DFT results

When the band of the Si-O stretch of OH bonded to Si (the higher in wavenumber of 2 such; one mode per cell) at the reacting site before the step O-H* + O-HfCl3* → (O)2HfCl2* + HCl (earlier: HfCl4 binds at O-H and loses Cl as HCl) on a-SiO₂ (4.1 OH/nm²) (1.5 nm² per periodic cell) is calculated with r²SCAN+rVV10 (remark: not checked against measurements; one small patch, and a learned potential made the glass), the absolute IR intensity A per cell (E-field perpendicular to the surface) is 6.3 km/mol. We ran r²SCAN+rVV10 + harmonic transition-state theory on rescaled r²SCAN geometries and vibrations on interstitial fluorine diffusion in hexagonal TaB₂ [No. 191] (parallel to the (001) plane, where diffusion is fastest, p(F₂) = 1 bar, dilute limit, compound formation neglected) (remark: not checked against measurements; the real crystal is probably full of vacancies, unlike this ideal one) and found that its base-10 logarithm of the permeability in atoms per meter per second at 100 °C is -30.9, its base-10 logarithm of the permeability in atoms per meter per second at 400 °C is -9.3 and its base-10 logarithm of the permeability in atoms per meter per second at 800 °C is 0.8. We ran r²SCAN + dilute-defect thermodynamics on Al3Hf [I4/mmm] (0.2 at.% excess Al, D022 structure) (remark: this method missed its lab check on diffusion in compounds) and found that its effective activation energy of Al vacancy diffusion along the c axis at 300 °C (formation + migration) is 3.99 eV, its apparent c-axis diffusion activation energy at 300 °C, Al antisite–vacancy complex mechanism, formation plus migration is 4.91 eV, its apparent c-axis diffusion activation energy at 300 °C, Hf antisite–vacancy complex mechanism, formation plus migration is 7.48 eV and its Ea,eff for Al_i-mediated diffusion along [001] at 300 °C (formation + migration) is 1.78 eV. When a Si dangling bond (backed by two Si and one O) with added S near the interface of SiO2 on Si0.75Ge0.25(001) strained to Si (0.8 Å from interface 2 on the Si₀.₇₅Ge₀.₂₅ side) is calculated with r2SCAN (remark: one site in one model; the site was built around H, so may be tight; a lower structure may be missing; the passivant also bonds to other atoms; not checked against measurements), the binding energy Eb referenced to an isolated S atom, positive for a bound state, with the defect charge unchanged at +1 is 3.34 eV, the binding energy Eb referenced to an isolated S atom, positive for a bound state, with the defect charge unchanged at 0 is 3.22 eV, the binding energy Eb referenced to an isolated S atom, positive for a bound state, with the defect charge unchanged at -1 is 3.95 eV, the S binding energy Eb (free-atom reference, EF at the Si₀.₇₅Ge₀.₂₅ VBM, positive = bound) is 3.34 eV, the binding energy relative to an isolated S atom with the Fermi level at midgap of Si₀.₇₅Ge₀.₂₅ (positive = bound) is 3.34 eV and the BE w.r.t. free S atom (positive = bound, EF at Si₀.₇₅Ge₀.₂₅ CB edge) is 3.63 eV.